According to r2SCAN ΔSCF on r2SCAN+rVV10 geometries, a Hf atom (bonded to 4 N, and to N of the surface) of intact adsorbed Hf(NMe2)4 on bare β-Si<sub>3</sub>N<sub>4</sub> (10-10) surface (adsorbate coverage of 0.76 per nm²) (remark: not checked against measurements; at best metastable, as a reacted form is lower; a bond of the surface opens; less sure, as electrons probably drifted into a level that the hole pulls down; less sure for a transition metal in a compound) has a Hf 4f7/2 BE shift vs. Hf coordinated by 4 N in a free TDMAH molecule of 2.48 eV and a screening part of the Hf 4f7/2 shift with respect to Hf bonded to 4 N in gaseous Hf[N(CH3)2]4 of -1.02 eV.

At the TASK level, ScPtGa (space group Pnma) (remark: not checked against measurements) shows a ρ₀λ product along a (constant mean free path approximation) of 9.90 ×10⁻¹⁶ Ω m², a (ρ₀λ)_b, constant mean free path of 14.1 ×10⁻¹⁶ Ω m², a (ρ₀λ)_c, constant mean free path of 22.6 ×10⁻¹⁶ Ω m² and a ρλ averaged over directions at constant λ of 13.9 ×10⁻¹⁶ Ω m².

According to binary-encounter-Bethe (BEB) theory on G0W0 levels//ωB97X-D3(BJ), gaseous Mg(NEt2)(OH) (name: (diethylamido)(hydroxo)magnesium) (remark: this method missed its lab check) has a peak value of the total electron ionisation cross-section Q<sub>ion</sub> of 19.5 Å².

At the PBEsol on r2SCAN geometries level, Ti interstitial in a-LaAlO<sub>3</sub> (in charge state +1, mean value across supercells) (remark: not checked against measurements; a learned potential made the glass; charge or spin leaves the guest in some cells; an electronic state is unsure) shows a diffusion barrier for 10 Å of travel starting at the global-minimum site of 2.70 eV.

At the PBEsol level, an isolated P atom adsorbed on the basal plane of single-layer 1T-ZrS<sub>2</sub> (remark: not checked against measurements) shows an energy of adsorption from the free atom (negative for stable adsorption) of -2.206 eV.

According to rev-vdW-DF2, an ordered monolayer of the amine C12H27N (R-NH2 → RNH2*, R = dodecyl) on bare Ni(111) surface (Γ = 4.81 molecules nm⁻², 1/cell) has a tail gauche bond count of 0 per cell, an average number of bonds formed with the substrate of 1 per molecule and a distance from the adsorbed molecule's N to the surface Ni it is bonded to of 2.05 angstrom.

At the PBEsol on HSE06 geometries level, an Au<sub>Ga</sub> center in beta-gallium sesquioxide (space group C2/m) (charge +1, spin 1/2, on the Ga site with 6 O at a mean 2.00 Å, about C1 symmetry, nucleus: O with 2 Ga at 1.87 to 2.00 Å and 1 Au at 2.00 Å, 2.0 Å from the atom with the most spin) (remark: the sign means little, as η is near 1) shows an eQV_zz/h at the ¹⁷O nucleus of 8.09 MHz.

According to PBEsol ΔSCF on r2SCAN+rVV10 geometries, a surface Hf atom (bonded to 6 O, and to N of the adsorbate; 1.5 Å below the adsorbate-free surface's top heavy atom) beside the adsorbed product of the step O-H* + O-Zr(C5H5)(NMe2)2* → (O)2Zr(C5H5)(NMe2)* + HNMe2 (earlier: ZrCp(NMe2)3 binds at O-H and loses NMe2 as HNMe2) on hydroxylated monoclinic HfO<sub>2</sub>(-111) surface (2.3 terminal OH/nm², 2.3 bridging OH/nm²) (adsorbate coverage of 0.76 per nm²) (remark: its lab check passed, but had no case like this; the product may have lower forms; less sure for a transition metal in a compound) has an E<sub>B</sub>(Hf 4f7/2) − E<sub>B</sub>(substrate Hf 4f7/2) of -0.10 eV.

According to B3LYP-D4/C-PCM, the second intermediate in the aqueous cleavage of the Si-O bond of Si(OH)3-OSi(CH3)3 (a cluster model of a silylated oxide or low-k film) by H3PO4 (3 further explicit waters, etchant at 1 mol/L, associative path; at this point: adduct) has a length of the Si–O bond to the leaving group of 1.624 angstrom.

At the r2SCAN ΔSCF on HSE06 geometries level, an O atom (bonded to 1 Ga at 1.97 Å and 2 Hf at 2.05 to 2.11 Å; 2.3 Å from the defect's centre; 1.0 Å into the amorphous HfO2 from the interface at the Ga face (0001) of GaN) at an O vacancy (charge +2; 2.5 Å into the amorphous HfO2 from the interface at the Ga face (0001) of GaN) in a stack of HfO<sub>2</sub> on (0001)-oriented GaN (remark: atoms' shifts narrowly missed their lab check; one small model of the interface) shows a core-level shift (CLS) of O 1s from its mean binding energy inside the pristine (defect-free) amorphous HfO<sub>2</sub> of 0.83 eV.

According to B3LYP-D4/C-PCM, the second transition state in the aqueous cleavage of the Si-O bond of Si(OH)3-OH by F⁻ (no further explicit waters, etchant at 1 mol/L, associative path; at this point: Si-O breaks and H transfer) has a length of the Si–O bond to the leaving group of 2.608 angstrom and a modulus of the imaginary frequency ω<sub>i</sub> of 137 cm^-1.

According to harmonic transition-state theory on optB88-vdW//rev-vdW-DF2, AlI<sub>3</sub>* → AlI<sub>2</sub>* + I* on F-precovered, Al-terminated Al<sub>3</sub>Ti(110) (15.0 F/nm²) (lateral cell area: 1.4 nm²) (remark: the same calculation in rev-vdW-DF2 missed its lab check on clean surfaces' barriers; the surface itself rearranges; it may split as it lands; the layer has a lower arrangement that the search missed; the layer rearranges into a higher form than its reference, and a lower one may exist; may include a further rebuilding of the surface; only an estimate, as no saddle converged; may be too fast, as any rise to the separated fragments isn't counted) has a log₁₀ of the forward rate constant k<sub>f</sub> (s⁻¹) at 200 °C of -1.3, a log₁₀ of the forward rate constant k<sub>f</sub> (s⁻¹) at 300 °C of 1.1 and a log₁₀ of the forward rate constant k<sub>f</sub> (s⁻¹) at 400 °C of 2.8.

According to LDA, polar Pca2₁ ZrO<sub>2</sub> containing Lu on 6.25% of cation sites together with compensating O-site vacancies on 1.56% of O sites (+2% biaxial strain relative to the polar phase's (111) plane, lowest-energy orientation for this phase, one Zr<sub>30</sub>Lu<sub>2</sub>O<sub>63</sub> SQS cell) (remark: not checked against measurements) has a minimum pseudocubic lattice parameter of 5.065 angstrom, an intermediate pseudocubic lattice parameter of 5.088 angstrom and a longest pseudocubic lattice parameter of 5.250 angstrom.

At the HSE06 level, a Ga<sub>P</sub> center in indium monophosphide (most stable configuration of each charge state) shows a trace of the relaxation volume tensor for q = -1, E<sub>F</sub> at the VBM of 10.4 Å3, a relaxation volume in charge state -1 with the Fermi level at the conduction band minimum of -3.8 Å3, a change in formation energy per unit tensile biaxial strain in the (001) plane for charge state -1 with the Fermi level at the valence band maximum of -42 meV/%, a lowest slope of formation energy vs. tensile strain among defect orientations, uniaxial stress along [110], charge -1, Fermi level at the valence band maximum of -40 meV/% and a maximum strain derivative of the defect formation energy over orientations, uniaxial tension along [110], charge state -1, Fermi level at the VBM of -2 meV/%.

At the r2SCAN+rVV10 level, the reaction NH3 → NH2* + H* (dissociative adsorption) on bare RuO2(110) (1.18 nm² cell) (remark: not checked against measurements; r2SCAN+rVV10's magnetism here may be an artefact) shows an E<sub>ads</sub> before reaction (negative = bound) of -1.94 eV and an overall reaction energy, from the separated reactants to the product of -1.39 eV.

According to r2SCAN+rVV10 on rev-vdW-DF2 geometries, an ordered monolayer of the thiol C6H6S (R-SH → RS* + H*, R = phenyl, H* on a surface anion) on pristine GaN(10-10) (Γ = 2.43 molecules nm⁻², 2/cell) (remark: not checked against measurements) has a monolayer formation energy per molecule from the uncoated substrate and the vapor (negative values favorable) of -3.51 eV.

According to r2SCAN+rVV10//rev-vdW-DF2, RuO(OH)* → RuO<sub>2</sub>* + H* on Al/Ru-terminated RuAl(110) (remark: this method puts whole depositions too far uphill; the slab's lower magnetic state isn't used) has a surface reaction energy ΔE, each adsorbate in its own cell of -0.29 eV.

According to HSE06 on r2SCAN geometries, Ir interstitial in a-GeSe<sub>2</sub> (charge state +1, E<sub>F</sub> at midgap, averaged over the lowest-energy site of each cell) (remark: not checked against measurements; a learned potential made the glass; the guest binds to a flaw of the glass in some cells) has a solution energy (atomic Ir reference) of -7.21 eV.

According to rev-vdW-DF2, MoS2 (space group P63/mmc) (2H polytype, in shear on (0001) along [1-100], other stresses relaxed) (remark: the same calculation in r2SCAN+rVV10 missed its lab check) has a theoretical strength in shear τ<sub>th</sub> (first local maximum of the Cauchy stress) of 0.59 GPa.

According to HSE06, (Ba, Ta) co-doped monoclinic HfO<sub>2</sub> (P21/c) with 3.12% Ba and 6.25% Ta on the cation sites (unstressed, disorder represented by a single Hf<sub>29</sub>Ta<sub>2</sub>BaO<sub>64</sub> quasirandom cell) (remark: not checked against measurements) has a calculated band gap (counting any defect levels) of 5.0 eV.

At the LAK on r2SCAN geometries level, an O atom (bonded to 1 In and 3 Zn at 1.99 to 2.17 Å) in amorphous indium gallium zinc oxide with an atomic ratio of In:Ga:Zn = 5:1:6 (quenched structure 6, no defects) (remark: such values missed their lab check; a learned potential made the glass) shows a C_Q(¹⁷O) of -4.91 MHz.

According to r2SCAN, interstitial O near the interface of amorphous Al2O3 on amorphous In3GaZn2O8 (2.3 Å into the amorphous Al2O3 from interface 1, bonded to 2 O at charge +2, bonded to 1 Al + 1 In + 1 Zn at charge -2) (remark: one site in one model; a metastable level in HSE06; the glass itself may hold the carrier; the defect moves or rebonds away from this site; its depth differs with its charge; the same calculation in HSE06 missed its lab check) has a 0/-1 CTL referenced to the VBM of amorphous In<sub>3</sub>GaZn<sub>2</sub>O<sub>8</sub> of 0.81 eV.

At the HSE06 ΔSCF level, an O atom (bonded to 2 Si at 1.61 to 1.62 Å with an angle of 155°; 4.1 Å from the defect's centre; 0.3 Å into the amorphous SiO2 from the interface) at a Si vacancy with added 3 H (charge 0; spin moment 1 μB; 3.3 Å into the Si from the interface) in a stack of Si(001) with an overlayer of SiO<sub>2</sub> (model 3) (remark: atoms' shifts narrowly missed their lab check; one small model of the interface; the mean of any spin-split line) shows a ΔE<sub>B</sub>(O 1s) relative to the same atom in the defect-free system of 0.03 eV.

At the ωB97M-V with measured sublimation enthalpies level, the reaction IrCp(CO)2(g) + 11/4 O3(g) → Ir(s) + 3/4 CpH(g) + 5/4 CO2(g) + 2 CO(g) + 11/4 O2(g) + 1/4 H2O(g) (remark: this method missed its lab check) shows a reaction enthalpy ΔH at T = 298 K of -10.43 eV.

At the r2SCAN+rVV10 with PBEsol's Born charges and ε∞ level, TiO<sub>2</sub> (anatase, 16 f.u.) with Ti partially replaced by 1 Nd and 1 Ta (most stable configuration found, cell and ions fully relaxed, P1 symmetry, ideal anatase axes (a ≤ b), single-domain response at fixed strain, T = 0 K) (remark: this method missed its lab check; functionals disagree over twofold along one direction; functionals disagree on whether it's polar; the cell is polar, so this may be a frozen ferroelectric's response) shows an average total (electronic + ionic) dielectric constant of 40.1, a static dielectric constant along a of 41.2, an ε<sub>b</sub>(0) of 53.9 and a static dielectric constant along c of 25.3.

According to HSE06//r2SCAN+rVV10, initially bare m-WO<sub>3</sub>(001) at an oxygen replacement density of 3.7 nm⁻², with 2 Br taking the place of each O (A = 1.08 nm² per surface cell) has a valence band edge of the top half of the slab, referenced to the vacuum level of -7.68 eV and a local LUMO energy in the slab's upper half (vacuum level as zero) of -6.10 eV.

According to LC-ωPBE + transition-state theory with a kT/h prefactor, near-interface V_O for SiO<sub>2</sub> on the polar c-plane faces of 4H-SiC (5.2 Å into the amorphous SiO2 from interface 1, the Si face, (0001), of 4H-SiC against SiO2, total charge 0, reaction: Si-Si + a free H atom → Si• + H-Si, or a bridge of H) (remark: one path at one site in one model; more than one step, with one saddle converged; not checked against measurements) has a log10 k_−1 (k_−1 in s⁻¹, reverse step, ZPE-corrected) at 125 °C of -12.2 and a log10 k_−1 (k_−1 in s⁻¹, reverse step, ZPE-corrected) at 400 °C of -1.7.

At the r2SCAN level, an O atom (bonded to 2 In and 1 Ga; 2.48 Å from the defect) at interstitial H (charge +1; as a hydroxyl; nearest metals Ga at 2.5 Å, In at 2.6 Å, In at 2.8 Å, In at 3.1 Å and In at 3.3 Å) in amorphous indium gallium zinc oxide with an atomic ratio of In:Ga:Zn = 3:2:1 (remark: such values missed their lab check; a learned potential made the glass) shows a C_Q(¹⁷O) of 5.27 MHz and a η<sub>Q</sub> of 0.02.

According to PBEsol + harmonic transition-state theory on rescaled r2SCAN geometries and vibrations, P<sub>i</sub> diffusion in cubic cobalt monoaluminide (space group Pm-3m) (remark: not checked against measurements; run without spin, though r2SCAN would give the crystal moments; the small cell strains the interstitial, raising its energy; the small cell strains the saddle, raising its energy; most of the impurity would be trapped at vacancies, so a measured diffusivity would be lower) has a log₁₀ D (D in m²/s) at 100 °C of -10.0, a log₁₀ D (D in m²/s) at 400 °C of -8.8, a log₁₀ D (D in m²/s) at 800 °C of -8.3, an Arrhenius activation energy E<sub>a</sub> of diffusion at 400 °C of 0.19 eV and a log10 of the diffusion pre-exponential factor D<sub>0</sub> (m²/s) at 400 °C of -7.4.

At the ωB97M-V/C-PCM//B3LYP-D4 level, the aqueous-phase reaction in which H<sub>2</sub>SO<sub>5</sub> oxidizes the Ge-H bond of a GeH(SiH<sub>3</sub>)<sub>2</sub>-H cluster used to model SiGe (3 additional explicit water molecules, 1 M preassociated etchant, single-step oxidation) (remark: this method missed its lab check; B3LYP-D4 and ωB97M-V disagree, so the saddle may be misplaced; probably too high, as this functional overestimates saddles with a long O-O bond; ωB97M-V's barriers for Ge and SiGe are far above those from measured etch rates) shows a Gibbs energy of activation at 25 °C taken as the largest increase from the reactants or any preceding minimum of 144.3 kJ/mol and a log10 k (Eyring, per bond, k in s⁻¹, 25 °C, 1 M preassociated etchant) of -12.5.

According to r2SCAN, a Zn atom (bonded to 4 O; 3.36 Å from the defect) at an O vacancy with one H 3.4 Å away (charge +1; as H on metal; the missing O was bonded to 2 Ga and 1 Zn; the metals nearest to the vacant site are Ga at 1.7 Å, Ga at 2.0 Å, Zn at 2.1 Å, Ga at 3.3 Å and Zn at 3.4 Å) in a-GaZnO (Ga:Zn = 2:1) (remark: not checked against measurements; a learned potential made the glass; without the cell's charged background, about 0.2 eV higher per unit of positive charge; with the core hole its sign may differ) has an initial-state ΔBE(Zn 1s) vs. the Zn mean in the defect-free film of 0.36 eV and a change in the atom's initial-state Zn 1s binding energy on introducing the defect of -0.10 eV.

According to HSE06 on r2SCAN geometries, an O atom (bonded to 1 In, 1 Ga and 2 Zn; 2.62 Å from the defect) at an O vacancy with one H 4.0 Å away (charge +1; as H on metal; the missing O was bonded to 1 In and 2 Zn; the metals nearest to the vacant site are Zn at 1.8 Å, In at 2.2 Å, Zn at 2.3 Å, In at 2.8 Å and Ga at 3.1 Å) in non-crystalline InGaZnO<sub>4</sub> formed by cooling at 270 kelvin per picosecond (remark: such values missed their lab check; a learned potential made the glass; includes a lasting rearrangement of the glass; the sign means little, as η is near 1) has a C_Q(¹⁷O) of -3.42 MHz.